Q: What does dielectric-dependent range-separated hybrid r2SCAN give for a vacancy of Se in free-standing monolayer 1T-HfSe2 (remark: a shallow level, mostly set by the cell's size; depends on the cell's size; such values missed their lab check)?
A: The ε(2+/+) − Ev is 1.19 eV, the Ec − ε(2+/+) is 0.87 eV, the ε(+2/+1) − E_vac is -5.30 eV, the ε(+/0) − Ev is 1.50 eV, the Ec − ε(+/0) is 0.55 eV and the ε(+1/0) − E_vac is -4.99 eV.

Q: What does RPBE ΔSCF on r2SCAN+rVV10 geometries give for an As atom (bonded to 3 H, and to Mo of the surface) of intact adsorbed AsH3 on bare Mo(110) slab (surface coverage 0.89 nm⁻²) (remark: not checked against measurements; at best metastable, as a reacted form is lower)?
A: The As 3d5/2 binding energy shift relative to As bonded to 3 H in gas-phase AsH3, with the work function of the adsorbate-free surface added is -2.01 eV.

Q: What does ωB97X-D3(BJ) give for gaseous MoO2(CH3O)I?
A: The permanent dipole moment is 3.54 D.

Task: estimate the PBEsol ΔSCF on r2SCAN+rVV10 geometries result for an O atom (in O2; bonded to O, and to Ru of the surface) of reacted O3 (split into O (on Ru) and O2 (on Ru)) on Ru(0001) with a quarter monolayer of atomic oxygen adsorbed at hcp hollows in a (2×2) arrangement (surface coverage 0.99 nm⁻²) (remark: not checked against measurements; other products may be lower).
Answer: O 1s XPS chemical shift referenced to O bonded to O in gas-phase O3, with the work function of the surface without adsorbate added -5.83 eV

Q: What does ωB97M(2)//PBE0-D3(BJ) give for the gas-phase reaction SiH3(NiPr2) + H2O → SiH3(OH) + HNiPr2 (remark: not checked against measurements; the barrier from the reactants' complex may be much higher)?
A: The enthalpy of activation at 298 K (one step, relative to separated reactants) is 71.4 kJ mol⁻¹.

Task: estimate the r2SCAN+rVV10//rev-vdW-DF2 result for adsorbed Ti(CH3NCH2)(N(CH3)2) on TiN(100) with N/Ti termination (remark: the same calculation in rev-vdW-DF2 missed its lab check).
Answer: ΔEf [Ti(s), CH4(g), NH3(g), H2(g) reference] 2.25 eV

Q: What does HSE06 on r2SCAN+rVV10 geometries give for layered hexagonal (held flat) AlN with Mg on 16.7% of the cation sites and Si on 16.7% of the cation sites (stress-free, one quasi-random Al32Mg8Si8N48 cell) (remark: this method missed its lab check)?
A: The theoretical band gap (counting any defect levels) is 4.17 eV.

Task: estimate the HSE06 on r2SCAN geometries result for a Zn atom (neighbours O at 1.80, 1.85 and 1.99 Å; nearest metal Zn at 2.85 Å; 2.4 Å from the defect) at an O vacancy (charge +2; the missing O was bonded to 2 In, 1 Ga and 1 Zn; nearest metals In at 2.3 Å, Zn at 2.4 Å, In at 2.4 Å, Ga at 2.7 Å and Zn at 3.2 Å) in non-crystalline InGaZnO4 formed by cooling at 3 kelvin per picosecond (remark: such values missed their lab check; a learned potential made the glass; the sign means little, as η is near 1).
Answer: ⁶⁷Zn quadrupolar coupling constant C_Q 52.9 MHz and electric-field-gradient (EFG) asymmetry η 0.94

Q: What does binary-encounter-Bethe (BEB) theory on Hartree-Fock orbitals with an ωB97M-V threshold give for gaseous VO2F (name: fluorodioxovanadium) (remark: not checked against measurements; its ionization threshold is unsure; Hartree-Fock's electronic state may differ from DFT's)?
A: The total electron-impact ionization cross section at 12 eV is 0.00575 Å², the total electron-impact ionization cross section at 15 eV is 0.205 Å², the total electron-impact ionization cross section at 20 eV is 1.19 Å², the total electron-impact ionization cross section at 30 eV is 3.16 Å², the total electron-impact ionization cross section at 50 eV is 5.19 Å² and the total electron-impact ionization cross section at 70 eV is 6.02 Å².

Q: What does scalar-relativistic LDA give for an isolated Li⁰–Ar⁰ atom pair (zero of energy at infinitely separated atoms, lowest electronic state obtained) (remark: not checked against measurements)?
A: The interatomic potential at 1.2 Å is 11.24 eV, the interatomic potential at 1.3 Å is 7.414 eV, the interatomic potential at 1.4 Å is 4.843 eV, the interatomic potential at 1.5 Å is 3.138 eV, the interatomic potential at 1.6 Å is 2.019 eV and the interatomic potential at 1.8 Å is 0.825 eV.

Q: What does rev-vdW-DF2 give for δ-Ni2Si(100) (axes b < a < c), Ni-terminated: cyclo[C(CH2CH3)(SiI)CHCHCHCH]* → cyclo[C(CH2CH3)(Si)CHCHCHCH]* + I* (remark: not checked against measurements)?
A: The ΔrE for separately adsorbed species is -1.01 eV.

Q: What does PBE0-D3(BJ)//ωB97X-D3(BJ) give for the TeF2⁺ + O + 2e⁻ channel in electron ionization of gaseous TeOF2 (remark: not checked against measurements)?
A: The thermochemical reaction threshold ΔE(0 K) is 13.45 eV.

Q: What does B3LYP-D4/C-PCM give for aqueous-phase scission of the hafnium–oxygen bond in Hf(OH)3-OHf(OH)3 (a molecular model for HfO2) by the OH⁻ ion (no further explicit waters, etchant at 1 mol/L, hydrolysis) (remark: this method missed its lab check; the metal has fewer neighbors than in many solids, so may react far more easily than its film; the metal may hold too few waters; with so few waters the separated reactants lie too high, so the etchant seems too reactive; ωB97M-V's barriers on metals are below measured ones; forms with a further bridge, which can be much lower, were left out)?
A: The Gibbs free energy increase at 25 °C between the two points that define the ωB97M-V barrier is 88.9 kJ mol⁻¹.

Task: estimate the RPBE//rev-vdW-DF2 result for SiH2I* dissociation into SiHI* and H* on the Si-terminated C49-TiSi2(021) surface (a < c < b).
Answer: energy barrier for the surface reaction from the adsorbed initial state 0.62 eV

Task: estimate the r2SCAN+rVV10 result for a freestanding Hf0.5Zr0.5O2 membrane with (111) faces and 2 cation layers, derived from the polar oIII polymorph (Pca2_1) (c-axis polarization, plane-by-plane Hf/Zr alternation, 1×2 surface supercell, 1 extra O²⁻ on the positive surface and as many missing from the negative surface per 91 Å²) (remark: the same calculation in HSE06 missed its lab check; it may have no barrier to the lower form; only metastable; the k-mesh can miss a band edge).
Answer: bulk-based ionization potential (IP) of the positive polar face 7.36 eV and bulk-referenced IP on the negative side of the polarization 6.95 eV

Task: estimate the PBE0-D3(BJ)//ωB97X-D3(BJ) result for the gas-phase dissociative electron attachment e⁻ + Mo(NtBu)2(OH) → Mo(NtBu)2 + OH⁻ (remark: not checked against measurements; a ground state's spin is unsure).
Answer: thermochemical reaction threshold ΔE(0 K) 3.14 eV

Q: What does scalar-relativistic MP2 give for an isolated F⁰–Cd⁰ atom pair (zero of energy at infinitely separated atoms, lowest electronic state obtained) (remark: not checked against measurements)?
A: The interatomic potential at 0.5 Å is 866.7 eV, the interatomic potential at 0.6 Å is 480.4 eV, the interatomic potential at 0.7 Å is 280.3 eV, the interatomic potential at 0.8 Å is 170.4 eV, the interatomic potential at 0.9 Å is 106.3 eV and the interatomic potential at 1 Å is 67.04 eV.

Q: What does DFT (PBEsol) give for the Σ3 (111)[1-10] symmetric tilt CSL boundary in CsCl-type RuAl with Al substituted by Ru (areal concentration: one antisite defect in every 0.62 nm²) (remark: not checked against measurements; the fracture surfaces are metastable)?
A: The ΔW_sep per antisite atom (Rice-Wang, negative for embrittlement), antisite atom at its as-cleaved position is 0.27 eV.

Q: What does DFT (PBEsol) give for the band of the antisymmetric deformation of CH3 bonded to Si (6 modes per cell) at the reacting site after the step O-H* + SiMe3(NMe2) → O-SiMe3* + HNMe2 on ZnO(0001) (wurtzite, hydroxylated, bridging OH 5.6/nm²) (slab model with a cell area of 1.1 nm²) (remark: such values missed their lab check in r2SCAN+rVV10; the slab has an unscreened polarization field; the product may have lower forms)?
A: The intensity-weighted mean harmonic frequency is 1384 cm-1.

Task: estimate the B2GP-PLYP-D3(BJ)//ωB97X-D3(BJ) result for the CF3CHO⁺ + H + 2e⁻ channel in electron ionization of gaseous OCH2CF3 (parent molecule: 2,2,2-trifluoroethoxyl radical) (remark: not checked against measurements).
Answer: thermochemical reaction threshold ΔE(0 K) 12.07 eV

Q: What does ωB97M-V/SMD//B3LYP-D4 give for OH⁻-induced rupture of the Ge–Ge bond in the model SiGe cluster Ge(GeH3)(SiH3)(OH)-GeH3 in water (microsolvated by 3 extra waters, 1 mol/L etchant, associative route) (remark: this method missed its lab check; the change with temperature is unreliable; ωB97M-V's barriers for Ge and SiGe are far above those from measured etch rates)?
A: The Δ‡G at 80 °C (greatest increase from the reactants or any preceding local minimum) is 93.5 kJ mol⁻¹ and the per-bond log10 TST rate (rate in s⁻¹) for 1 M etchant at T = 80 °C is -1.0.

Task: estimate the rev-vdW-DF2 result for CH3O adlayer on the Ru/Si-terminated RuSi(110) surface (CsCl structure) (periodic surface cell of 0.97 square nanometres) (remark: the surface itself rearranges).
Answer: electron work function at a surface coverage of 9.3 nm⁻² 3.47 eV and Bader net charge per adsorbed species (mean) at 9.3/nm² -0.79 e

Q: What does scalar-relativistic r2SCAN give for an isolated C⁰–Al⁰ atom pair (lowest-energy state found, separate α and β spatial orbitals) (remark: spin-contaminated, so the true ground state's may differ)?
A: The 2M_S at R = 1.3 Å is 1, the 2M_S at R = 1.4 Å is 1 and the 2M_S at R = 1.5 Å is 1.

Task: estimate the r2SCAN with HSE06 band edges result for Ni substituting for Sc (Ni_Sc) in ScAl7N8 (Cm, no. 8) (ordered alloy, under the most favorable growth conditions for the defect, Δμ_Ni = 0 eV and Δμ_Sc = -3.33 eV relative to the elemental phases) (remark: the host itself is unstable; the chemical potentials are unsure; not checked against measurements).
Answer: formation energy at the VBM for charge state +2 -0.01 eV, formation energy at the VBM for charge state +1 0.36 eV, formation energy at the VBM for charge state 0 1.34 eV, formation energy at the VBM for charge state -1 4.23 eV, formation energy at the VBM for charge state -2 9.12 eV and defect formation enthalpy with the Fermi energy at midgap 1.34 eV